DFT results

Cs₆SI₂Br₂ (space group C2/m)
functional: r2SCAN+rVV10
electron effective mass m*: 0.52 mₑ

CuZr₃C (space group Cmcm)
functional: DFT-r2SCAN
elastic modulus c11: 268 GPa
elastic modulus c12: 98.7 GPa
elastic modulus c13: 81.7 GPa
elastic modulus c22: 194 GPa
elastic modulus c23: 81.9 GPa
elastic modulus c33: 270 GPa

layered MnLi₂O₃
functional: r2SCAN+U
elastic modulus c11: 312 GPa
elastic modulus c12: 72.5 GPa
elastic modulus c13: 39.6 GPa
elastic modulus c22: 315 GPa
elastic modulus c23: 38.2 GPa
elastic modulus c33: 236 GPa

Zr2Zn16In (space group R3m)
functional: DFT-r2SCAN
unscreened Drude plasma frequency ħω_p: 3.89 eV
minimum unscreened plasma energy over polarizations: 3.76 eV
lowest-energy plasmon: 13.24 eV
absorptance averaged over the solar spectrum in the opaque limit: 41 %
VLT (10 nm film): 15 %
hyperbolic spectral bandwidth Δ(ħω): 0.00 eV

AgMg₃Y₄ (space group P4/mmm)
functional: DFT-r2SCAN
colour parameter L*: 77
a* coordinate in CIELAB color space: 1
CIE b*: 3
CIELAB chroma C*: 3

Sn₂RhLa (space group Cmcm)
functional: DFT-r2SCAN
K/μ: 2.66
longitudinal elastic wave velocity (vl): 4.09 km/s
shear-wave speed cs: 2.05 km/s
average elastic wave velocity vm: 2.29 km/s
TD: 236 K
κ_min: 0.54 W/(m·K)

TiNi2Pd6 (space group C2/m)
functional: DFT-r2SCAN
occupation n_3d per Ti atom: 2.7
band center ε_3d − EF of occupied Ti states: -2.75 eV
occupation n_3d per Ni atom: 8.8
band center ε_3d − EF of occupied Ni states: -1.77 eV
occupation n_4d per Pd atom: 9.3
band center ε_4d − EF of occupied Pd states: -3.14 eV

Cu₅SrP₂ (space group Immm)
functional: DFT-r2SCAN
interband ε2 averaged over 800–2500 nm: 18

ZrK₂Br₄Cl₂ (space group C2/m)
functional: r2SCAN+rVV10
centre of gravity of the occupied Cl 3p states with respect to the top of the valence band: -1.94 eV

C7H12AgBrN2O7S (space group P-1)
functional: r2SCAN+rVV10 shifted to the HSE06 gap
refractive index for 589 nm light polarised at an angle of 26° to the a-axis: 1.58
589 nm refractive index for polarization 43° off the c-axis: 1.82
index of refraction at 44° to the b-axis for a wavelength of 589 nm: 1.87

Cs₃Ge₂Cl₇ (space group I4/mmm)
functional: r2SCAN+rVV10
centre of gravity of the occupied Cl 3p states with respect to the top of the valence band: -3.61 eV

PaYCs₂S₄ (space group P2/m)
functional: r2SCAN+rVV10
4d-projected local density of states at the Fermi level per eV per yttrium atom: 0.34
6d-projected local density of states at the Fermi level per eV per protactinium atom: 0.83
5f-projected local density of states at the Fermi level per eV per protactinium atom: 2.44
3p-projected local density of states at the Fermi level per eV per sulfur atom: 0.042

BaFe2(SeO3)4 (space group P2/c)
functional: r2SCAN+U
electron m* at 5° relative to the a axis: 23 mₑ
effective electron mass at 5° to the ab-plane normal: 44 mₑ

Pb4SeS3 (space group Cmmm)
functional: r2SCAN+rVV10 shifted to the HSE06 gap
RI at 589 nm (along a): 4.72
n (E ∥ b, λ = 589 nm): 4.72
real part of the refractive index for E ∥ c at 589 nm: 4.73

Rb2KCrOF5 (space group Fmm2)
functional: r2SCAN+U
electron effective mass for density of states calculations: 4.7 mₑ
effective density of states in the conduction band at 300 K: 2.5e+20 per cm³
E(next same-spin CB) − E(lowest CB): 1.87 eV
spin splitting between the conduction band edges: 1.68 eV
mh: 13 mₑ
hole density-of-states effective mass: 7.2 mₑ

IrSc₃Si₃ (space group C2/m)
functional: DFT-r2SCAN
mean Sc Bader volume: 11.5 Å3
mean Ir Bader volume: 24.2 Å3
mean Si Bader volume: 21.0 Å3